Calculated properties

r2SCAN + Boltzmann transport with a constant mean free path predicts that hexagonal LaAuSb [P63/mmc, no. 194] (after r2SCAN structural relaxation) (remark: not checked against measurements; without dispersion, so weakly bound layers or chains may lie too far apart; its Fermi surface is small, so slight doping could change this greatly) has a transverse orbital magnetoresistance Δρ/ρ (averaged over three axes, with field times mean free path at 100 T nm) of 14 %, a transverse orbital magnetoresistance Δρ/ρ (averaged over three axes, with field times mean free path at 1000 T nm) of 330 %, a longitudinal orbital magnetoresistance Δρ/ρ (averaged over three axes, with field times mean free path at 100 T nm) of 4.5 % and a longitudinal orbital magnetoresistance Δρ/ρ (averaged over three axes, with field times mean free path at 1000 T nm) of 25 %. HSE06 predicts that the N(Si)-Zn(Si) associate in diamond cubic silicon [Fd-3m, no. 227] (charge 0, spin 1/2, about Cs symmetry, nucleus: Si with 4 Si at 2.35 to 2.36 Å, 3.84 Å from the atom with the most spin, mean of 2 alike) (remark: the isotropic part lacks core polarization) has an isotropic ²⁹Si hyperfine coupling a of -5.92 MHz and an axial ²⁹Si hyperfine coupling b (A∥ = a + 2b) of -2.62 MHz. r2SCAN predicts that an O atom (bonded to 2 Ga and 1 Zn; 2.60 Å from the defect) at interstitial H (charge -1; as H on metal; nearest metals Ga at 1.7 Å, Zn at 1.8 Å, Ga at 2.5 Å, In at 2.9 Å and In at 3.2 Å) in a-InGaZnO4 (cooling rate 3 K/ps) (remark: not checked against measurements; a learned potential made the glass; usually not the lowest form at this charge; without the cell's charged background, about 0.2 eV higher per unit of positive charge; with the core hole its sign may differ) has an initial-state O 1s binding-energy shift (relative to its element's mean in the defect-free film) of -0.30 eV and an initial-state O 1s binding-energy shift (relative to the same atom without the defect) of -0.33 eV. r2SCAN gives an O atom (bonded to 4 Zn; 3.58 Å from the defect) at interstitial H (charge +1; as a hydroxyl; nearest metals Zn at 2.5 Å, Zn at 2.5 Å, Zn at 2.5 Å, Zn at 2.6 Å and Zn at 2.7 Å) in amorphous In-Zn oxide (In:Zn = 1:3) (remark: not checked against measurements; a learned potential made the glass; without the cell's charged background, about 0.2 eV higher per unit of positive charge; with the core hole its sign may differ) an initial-state O 1s binding-energy shift (relative to its element's mean in the defect-free film) of 0.13 eV and an initial-state O 1s binding-energy shift (relative to the same atom without the defect) of 0.06 eV. rev-vdW-DF2 predicts that atomic N adsorbed on Mo(110), with half a layer of O in threefold hollows (2×1) (adsorbate surface density 0.89 × 10¹⁸ m⁻²) (remark: not checked against measurements) has an adsorption energy (negative if bound) of -6.28 eV and an adsorption energy (against half a free N2 molecule) of -1.12 eV. r2SCAN ΔSCF on r2SCAN+rVV10 geometries predicts that a C atom (bonded to 3 H and N; C-N 1.45 Å; one of 2 alike) of intact adsorbed SiMe2(NMe2)2 on (2×2)-O_hcp/Ru(0001) at θ_O = 0.25 (adsorbed at a surface density of 0.99 × 10¹⁴ per cm²) (remark: not checked against measurements; the hole is probably overscreened in this small cell) has a core-level C 1s binding-energy shift (relative to C bonded to 3 H and N in gaseous SiMe2(NMe2)2, after adding the adsorbate-free surface's work function) of -0.16 eV and a final-state (screening) part of the C 1s shift (relative to C bonded to 3 H and N in gaseous SiMe2(NMe2)2, after adding the adsorbate-free surface's work function) of -1.72 eV. scalar-relativistic LDA gives an isolated pair of neutral Mg and Rh atoms (lowest electronic state found, relative to the separate atoms) (remark: not checked against measurements) an interaction energy (1.8 Å apart) of -0.089 eV, an interaction energy (2 Å apart) of -1.732 eV and an interaction energy (2.2 Å apart) of -2.253 eV. rev-vdW-DF2 predicts that the decomposition CH2N* → HCN* + H* over Ni-terminated δ-Ni2Si(100), indexed with b < a < c (remark: not checked against measurements) has a reaction energy (each species adsorbed separately) of 0.24 eV. ωB97M-V//ωB97X-D3(BJ) gives the gas-phase dissociation SiCl3(OCH2CF3)⁺ → SiCl3 + OCH2CF3⁺ (rearranged) (remark: not checked against measurements) a dissociation energy at 0 K of 1.87 eV. RPBE//r2SCAN+rVV10 predicts that the etch step *Hf + *OH + HI(g) → *Hf-I + H2O(g) (HI turning OH into H2O) on hydroxylated HfO2(-111) in the monoclinic phase, with terminal OH at 2.3 per nm², bridging OH at 2.3 per nm² and H2O at 2.3 per nm² (periodic surface cell, 1.31 nm² in area) (remark: not checked against measurements; no saddle was found) has an overall barrier (largest rise from any state to a later one, desorption included) of 0.36 eV. ωB97M-V//ωB97X-D3(BJ) gives the gas-phase dissociative electron attachment e⁻ + CF3CHF → CF3CH + F⁻ (parent molecule: 1,2,2,2-tetrafluoroethyl radical) (remark: not checked against measurements) a thermochemical threshold energy at 0 K of 1.88 eV. r2SCAN+rVV10 gives the reaction [C2H5O]* + RuCp2 → C5H5* + [C2H5O]Ru(C5H5) (RuCp2 = bis(cyclopentadienyl)ruthenium) at a full inhibitor layer of ethanol (bound by EtOH → C2H5O* + ½ H2; 4.7 per nm²) on clean Cu(111) (1.48 nm² of surface per supercell) (remark: not checked against measurements; a lower path may exist; an inhibitor lifts off the surface, over an unknown barrier; from a constrained structure, not a true saddle; the true top may be higher) a transition-state energy (relative to the separated reactants) of 2.46 eV and an activation barrier (from the adsorbed state) of 3.01 eV. ωB97M-V//r2SCAN+rVV10 with a CCSD(T) cluster correction predicts that the etch step (*N)SiF3 + HF(g) + NH3(g) → *NH + NH3(g) + SiF4(g) (HF breaking the last Si-N back bond, with NH3 as the proton's relay; once the site has reacted with 2 HF; the site also has a dative bond) on β-Si3N4(0001) surface with 6.0 NH2 and 6.0 NH groups per nm² (periodic surface cell, 1.50 nm² in area) (remark: not checked against measurements; the reference surface relaxed to a lower form) has a co-adsorption energy of both molecules before reaction (negative if bound) of -1.09 eV, a reaction energy (from the separated reactants to the separated products) of -0.63 eV, a reaction energy (from the separated reactants to the adsorbed products, before desorption) of -1.83 eV and a desorption energy of both gaseous products of 1.20 eV. r2SCAN on r2SCAN+rVV10 geometries gives a surface O atom (bonded to 2 Al, and to B of the adsorbate; 0.3 Å below the adsorbate-free surface's top heavy atom) beside intact adsorbed BCl3 on amorphous Al2O3 with 7.2 F atoms/nm² (adsorbed at a surface density of 0.90 × 10¹⁴ per cm²) (remark: one small patch, and a learned potential made the glass; the surface is metastable, as it has a lower form; partly dissociated, with a bond stretched by over 18%; at best metastable, as a reacted form is lower; a bond of the surface opens) a Bader charge of O (ground state) of -1.65 e and a Bader charge of O (with the core hole, counting its charge) of -0.95 e. r2SCAN-D4//ωB97X-D3(BJ) predicts that the gas-phase dissociative electron attachment e⁻ + GaCl2(SMe) → GaCl2 + SMe⁻ (remark: not checked against measurements) has a thermochemical threshold energy at 0 K of 1.46 eV. HSE06 gives La(Al) in magnesium aluminate spinel an emission width at 300 K (electron capture at charge +1) of 0.64 eV.